formula  case  method  isotropic ¹⁴N hfcc [MHz]  dipolar hyperfine coupling T of ¹⁴N (A∥ = A_iso + 2T) [MHz]  quadrupolar coupling constant CQ for nitrogen-14 [MHz]  quadrupolar asymmetry parameter ηQ  Voronoi spin population of the atom [electrons]  atomic s spin population ρs (PAW sphere) [electrons]
wurtzite aluminum nitride  C incorporated on the N sublattice paired with Si incorporated on the Al sublattice, charge +1, spin 1/2, about Cs symmetry, nucleus: N with 4 Al at 1.88 to 1.91 Å, 3.02 Å from the atom with the most spin, mean of 2 alike  HSE06  4.80  2.77  0.28  0.27  0.050  0.002